Simulation summary

Cd2Sn4SeS5 (space group Amm2) by r²SCAN+rVV10 -> average distance between Se and its 6 nearest neighbours 2.909 Å
RbBrF6(11-20) slab (space group R-3m), 3.9 Å film by DFT-LDA -> ionization energy 8.35 eV
Pt2NiSi4(11-20) slab (space group R-3m), 5.7 Å film by GGA-PBEsol -> E_vac − EF 4.91 eV
Ti4IrCo (space group P4/mmm) by GGA-PBEsol -> density of electronic states g(E) within roughly 0.4 eV on either side of the Fermi level 0.766 states/eV per atom, spin polarization near the Fermi level -0.03 %, highest spin magnetic moment among all atomic sites 0.101 Bohr magnetons